First-principles data

compound	case	method	remark	average Ba bond length [angstrom]	d_min of Ba bonds [angstrom]	Ba-site ECoN	largest barium shift from the ideal position [angstrom]	average Nd bond length [angstrom]	d_min of Nd bonds [angstrom]
Nd/Al co-doped BaTiO3 perovskite (6 Nd replacing Ba and 6 Al replacing Ti per 8 f.u.)	one quasi-random cell, stress-free, space group Ama2	r2SCAN+rVV10	not checked against measurements	2.763	2.608	11.3	0.04	2.597	2.441